[r²SCAN] SiO2 layer on Si0.5Ge0.5(001) strained to match silicon in-plane, Si dangling bond (backed by two Si and one Ge, a centre of the Pb family) with added Cl near the interface, z = 0.9 Å into Si0.5Ge0.5, with z = 0 at interface 1 (remark: one site in one model; the site was built around H, so may be tight; a lower structure may be missing; not checked against measurements): E_b(Cl) at constant q = 0 (vs. free Cl atom, E_b > 0 means bound) = 3.95 eV, energy cost of removing the bound Cl as a free atom with the Fermi energy at the valence band edge E_v of Si0.5Ge0.5 = 3.95 eV, energy gain on capture of a neutral Cl atom from vacuum (Fermi level at the centre of the Si0.5Ge0.5 gap, positive if exothermic) = 3.84 eV, Cl binding energy relative to the gas-phase atom (positive when bound, electron chemical potential at the Si0.5Ge0.5 CBM) = 3.63 eV
[HSE06] O vacancy with added Cl near the interface of HfO2/SiO2 on Si(001), a-SiO2, 0.1 Å from interface 1 = upper Si(001) surface in contact with SiO2 (remark: one site in one model; the passivant doesn't stay bonded at the defect; its rebonding leaves an atom further out short of a bond; not checked against measurements): E_b(Cl) at constant q = 0 (vs. free Cl atom, E_b > 0 means bound) = 1.81 eV
[r²SCAN] Si dangling bond (backed by three C) with added Cl near the interface of nitrided SiO2 on the polar faces of 4H-SiC, interface 1 of nitrided SiO2 on Si-face 4H-SiC (0001), 0.7 Å into the 4H-SiC (remark: one site in one model; the site was built around H, so may be tight; a lower structure may be missing; not checked against measurements): E_b(Cl) at constant q = 0 (vs. free Cl atom, E_b > 0 means bound) = 4.33 eV, E_b(Cl) (free-atom reference, E_F = E_V of 4H-SiC, positive if bound) = 3.27 eV, energy released on binding a free Cl atom with the Fermi level in the middle of the 4H-SiC band gap = 4.33 eV, Cl binding energy E_b (free-atom reference, positive if bound, E_F at the 4H-SiC CBM) = 4.17 eV
[HISS] near-interfacial V_O defect with one Cl atom added, a-Al2O3 on a-SiO2, z = 0.6 Å into amorphous Al2O3, with z = 0 at interface 1 (remark: one site in one model; includes a wider rearrangement of the stack; its depth differs with its charge; not checked against measurements): E_b(Cl) at constant q = 0 (vs. free Cl atom, E_b > 0 means bound) = 1.39 eV, dissociation energy for release of a free Cl atom, E_F = E_CBM of a-Al2O3 = 4.01 eV
[HSE06] an O vacancy with added Cl near the interface of amorphous HfO2 on amorphous InGaZnO4, 5.7 Å into the amorphous HfO2 from interface 1 (remark: one site in one model; a lower structure may be missing; includes a wider rearrangement of the stack; not checked against measurements): dissociation energy for release of a free Cl atom, E_F = E_CBM of a-InGaZnO4 = 2.05 eV
[HSE06] Ga dangling bond (backed by three N) after Cl addition, near the interface of SiO2 on the polar faces of Al0.25Ga0.75N, 0.5 Å from interface 1 on the Al0.25Ga0.75N side, metal-face Al0.25Ga0.75N(0001) in contact with SiO2 (remark: one site in one model; the site was built around H, so may be tight; a lower structure may be missing; the passivant also bonds to other atoms; not checked against measurements): E_b(Cl) at constant q = 0 (vs. free Cl atom, E_b > 0 means bound) = 4.43 eV, energy cost of removing the bound Cl as a free atom with the Fermi energy at the valence band edge E_v of Al0.25Ga0.75N = 1.27 eV, energy gain on capture of a neutral Cl atom from vacuum (Fermi level at the centre of the Al0.25Ga0.75N gap, positive if exothermic) = 3.13 eV, Cl binding energy relative to the gas-phase atom (positive when bound, electron chemical potential at the Al0.25Ga0.75N CBM) = 4.38 eV
[HISS] Ge dangling bond (backed by three O) after Cl addition, near the GeO2/Ge(001) interface, z = 3.6 Å into amorphous GeO2, with z = 0 at interface 2 (remark: one site in one model; the site was built around H, so may be tight; a lower structure may be missing; not checked against measurements): energy gained on binding a free chlorine atom when the Fermi level lies at the valence band maximum of germanium = 3.41 eV, binding energy E_b with respect to a free Cl atom (E_F at the Ge CBM, E_b > 0 if bound) = 3.50 eV
[HISS] an As dangling bond (backed by three Ga) with added Cl near the interface of HfO2 on GaAs(110), 1.1 Å into the GaAs from interface 2, the lower (110) face of GaAs against HfO2 (remark: one site in one model; the site was built around H, so may be tight; a lower structure may be missing; the passivant also bonds to other atoms; a nearby site is lower; a lower state of another sort isn't counted; not checked against measurements): E_b(Cl) at constant q = 0 (vs. free Cl atom, E_b > 0 means bound) = 2.30 eV
[r²SCAN] near-interface V_O–Cl defect in the o-Hf0.5Zr0.5O2(100)/a-Al2O3 stack, z = 0.0 Å into amorphous Al2O3, with z = 0 at interface 1 (remark: one site in one model; a lower electronic state wasn't relaxed; not checked against measurements): E_b(Cl) at constant q = -2 (vs. free Cl atom, E_b > 0 means bound) = 2.74 eV